First-principles data

Calculations on AlCr2TiN4 [P3m1] with DFT (r2SCAN) yield a net moment of 0.01 μB per atom.
Calculations on NdRu2O5 [Pbam, #55] with DFT (r2SCAN) (remark: 4f moments left out) yield a net moment of 0.38 μB per atom.